monoclinic RuSr2Rb3O6 in C2/m, monoclinic by r2SCAN → volume 17.1 Å³ per atom
monoclinic VTlPS5 in C2/m, monoclinic by r2SCAN → volume 24.6 Å³ per atom
hexagonal Rh6LaSiAs3 in P-6m2, hexagonal by r2SCAN → volume 15.6 Å³ per atom
monoclinic BeLi4F6 in Cc, monoclinic by r2SCAN → volume 9.9 Å³ per atom